Boltzmann equation in r²SCAN+U gives Lu3BiMo2O12 [P2/c] (temperature: 300) a r2SCAN+U direction-averaged lattice thermal conductivity κ_L at 300 K of 3.07 W/m·K, a lattice thermal conductivity along the least conductive direction at 300 K (BTE, r2SCAN+U) of 2.82 W/m·K, a κ_L,max/κ_L,min at 300 K from the r²SCAN+U phonon BTE of 1.17, a mean phonon Γ/ω (r2SCAN+U, 300 K) of 3.1 % and an off-diagonal share of the phonon thermal conductivity at 300 K in an r2SCAN+U BTE calculation of 18.38 %.
r2SCAN predicts that orthorhombic titanium vanadium boride (TiV4B6) [Cmmm] has a G-modulus of 249 GPa and a Young's modulus of 577 GPa.
r2SCAN gives the (010) surface plane of orthorhombic lead zirconium oxide (PbZrO3) [Imma] a surface energy of 0.8 J m-2.
r2SCAN predicts that monoclinic Mg2Si2As3P [C2] has a mass density of 3.29 g cm⁻³, an E_hull (compound itself excluded from the hull) of 2 meV per atom and a cohesion energy of 3.54 eV atom⁻¹.
PBEsol gives orthorhombic iron antimonide (FeSb2) [Pnnm] a total magnetic moment per atom of 0.0 μB/atom.
HSE06 predicts that ilmenite-type MgGeO3 has a total magnetic moment per atom of 0.0 μB/atom.
DD-RSH-CAM with spin-orbit coupling gives monoclinic potassium thallium lanthanum sulfide (KTl2LaS3) [P2_1/m] a computed bandgap difference (lowest direct − fundamental, DD-RSH-CAM) of 0.23 eV.
Boltzmann equation in PET-MAD, on a structure that the potential relaxed and DFT didn't predicts that monoclinic cesium sodium vanadium oxide (Cs2NaVO4) [P2_1/m] (temperature: 300) has a relative weight of the Wigner coherence term in κ_lat at 300 K (BTE with an ML interatomic potential) of 21.81 %, a 4-phonon scattering normalised by total scattering for heat-transporting modes at 300 K (phonon Boltzmann equation, MLFF) of 15.2 %, a Λ_50 at 300 K (phonon BTE, MLIP) of 7.7 nm, an a-axis lattice thermal conductivity at 300 K (BTE, machine-learned potential) of 0.74 W/m·K, a κ_L along b at 300 K (BTE, MLIP) of 0.88 W/m·K and a c-axis κ_lat at 300 K from Boltzmann transport with a machine-learned force field of 0.83 W/m·K.
r2SCAN gives rhombohedral Bi3S4Cl [R3m] (remark: without LO-TO splitting) a highest Γ-point phonon frequency of 266 cm^-1.
r2SCAN predicts that the (100) surface plane of monoclinic thallium tantalum oxide (TlTaO3) [P2_1/c] has a valence band maximum below the vacuum level of 5.7 eV.
r2SCAN predicts that BeSiS3 [P42/mnm] has a G-modulus of 32 GPa and a Young's modulus of 79 GPa.
HSE06 gives monoclinic radium tantalum niobium selenide (RaTaNbSe4) [Pm] a computed band-gap energy of 0.1 eV.
r2SCAN predicts that cubic titanium cadmium nitride (Ti3CdN) [Pm-3m] has a largest atom-resolved magnetic moment of 0.25 Bohr magnetons, a J_s of 0.00 T, an absolute spin polarisation at the Fermi level of 0.00 % and a ferromagnetic stabilization energy relative to the lowest competing magnetic order of -5 meV per magnetic atom.
r2SCAN gives NaSi3As3 [Cmc21] a high-frequency dielectric constant ε_∞ (r2SCAN) of 8.37.
PBEsol predicts that the (01-12) surface of Ta9C5 [R-3m] has a work function φ of 3.8 eV.
HSE06 gives BaCu2SnTe2Se2 [P3121] a computed minimum direct band gap of 1.18 eV.
r²SCAN+U gives Cu3PdO4 [Cmmm] a G-modulus of 31 GPa and a Young's modulus of 89 GPa.
r²SCAN+rVV10 predicts that the (103) surface of KBeAlAs2 [I-4m2] (remark: may be polar) has a surface energy of 0.6 J m-2.
r²SCAN+rVV10 gives the (213) surface plane of tetragonal Mo3Sb5Te2 [I4/mmm] (remark: may be polar) a surface energy of 1.4 J m-2.
Meep, on r²SCAN predicts that LaW2Al4 [I4/mmm] has a polarization extinction ratio (PER) of the wire grid at 365 nm of 28.4 dB and a WGP transmittance at 365 nm of 65 %.
r2SCAN gives the (10-17) surface of Sc4HfP5 [P63/mmc] a surface energy of 1.4 J m-2.
HSE06 predicts that monoclinic Cd2InAlSb2Te2 [C2] has a computed band-gap energy of 1.3 eV.
HSE06 predicts that NdBO3 [Pnma] (remark: 4f levels left out) has a computed band-gap energy of 6.4 eV.
r²SCAN+rVV10 gives the (201) surface plane of orthorhombic intermetallic RbKPt [Pnma] a surface energy of 0.4 J m-2.
HSE06 gives hexagonal vanadium oxide (VO) [P6_3/mmc] a formation energy of -2.5 eV atom⁻¹. Measurements on VO (Fm-3m) find a formation enthalpy of -100 kcal/mol (298 K).
r²SCAN+U gives the (110) surface plane of cubic FeF3 [Pm-3m] a surface energy of 0.6 J m-2.
r²SCAN with independent particles and HSE06's gap, at long wavelengths gives orthorhombic Na4GaAlTa2O10 [Pmc2_1] (gap: HSE06, wavelength: 1550, thickness: 500) a n(0) (IPA) of 1.86 and a Δn(ω→0) in the IPA of 0.007.
r2SCAN predicts that the (111) surface plane of orthorhombic intermetallic CoGaAl [Pnma] (spin polarization neglected) has a work function φ of 4.4 eV.
r2SCAN predicts that the (011) surface plane of orthorhombic calcium bismuth titanium oxide (CaBi4Ti4O15) [Cmc2_1] has a surface energy of 0.9 J m-2.
r²SCANh, of the electrons alone, at long wavelengths gives cubic Mo4SiO8 [F-43m] a Δn of 0.000 and an optical index n of 2.462.
linear response in r²SCAN predicts that rhombohedral Ti2Nb2CN3 [R-3m] (spin-orbit: if heavy) has a λ of 0.96.
Boltzmann equation in PET-MAD, on a structure that the potential relaxed and DFT didn't predicts that RuIr2ZnGa2Ge2 [Pnn2] (temperature: 300) has a relative weight of the Wigner coherence term in κ_lat at 300 K (BTE with an ML interatomic potential) of 46.56 %, a 4-phonon scattering normalised by total scattering for heat-transporting modes at 300 K (phonon Boltzmann equation, MLFF) of 14.5 %, a Λ_50 at 300 K (phonon BTE, MLIP) of 5.1 nm, an a-axis lattice thermal conductivity at 300 K (BTE, machine-learned potential) of 0.82 W/m·K, a κ_L along b at 300 K (BTE, MLIP) of 0.96 W/m·K and a c-axis κ_lat at 300 K from Boltzmann transport with a machine-learned force field of 0.92 W/m·K.